When BaPd2Bi in Pmmn is calculated with r²SCAN+rVV10, the small-sphere absorption in water over the 400–700 nm range is 21 μm²/μm³ and the small-sphere absorption in water over the 700–1350 nm range is 7.7 μm²/μm³.

When TiCo3Zn2 in Cmmm is calculated with DFT (r2SCAN), the ρλ product along the least favorable axis is 66.2 ×10⁻¹⁶ Ω m².

We ran DFT (r2SCAN) on tetragonal ZnTa in #123 and found that its real part of the dielectric function at 633 nm is 4.9 and its imaginary part of the dielectric function at 633 nm is 21.

We ran r²SCAN+U on monoclinic PdCoY2O6 in #14 and found that its electron effective mass along [010] is 2.3 m0, its me* (⊥ ab) is 3.8 m0 and its conduction-band effective mass along a is 12 m0.

We ran DFT (r2SCAN) on orthorhombic Ga2Au3Cs in #62 and found that its average Bader volume per Cs atom is 31.6 Å³, its average Bader volume per Au atom is 25.5 Å³ and its average Bader volume per Ga atom is 14.7 Å³.

When rhombohedral TmTlTe2 in #166 is calculated with r²SCAN+rVV10, the conduction-band effective mass parallel to the ab plane is 0.36 m0 and the conduction-band effective mass along c is 2.9 m0.

We ran DFT (r2SCAN) on Cu6AlGe in Pmm2 and found that its interband part of Im ε(ω) at a photon energy of 0.5 eV is 89, its interband part of Im ε(ω) at a photon energy of 0.75 eV is 50, its interband part of Im ε(ω) at a photon energy of 1 eV is 23, its interband part of Im ε(ω) at a photon energy of 1.25 eV is 12, its interband part of Im ε(ω) at a photon energy of 1.5 eV is 7.8 and its interband part of Im ε(ω) at a photon energy of 2 eV is 6.2.

When monoclinic Ac2GeF8 in #5 is calculated with DFT (r2SCAN), the energy above the convex hull is 104 meV per atom, the cohesive energy Ec is 5.47 eV/atom, the crystal density is 6.68 g/cm3 and the formation energy per atom including spin-orbit coupling is -3.830 eV/atom.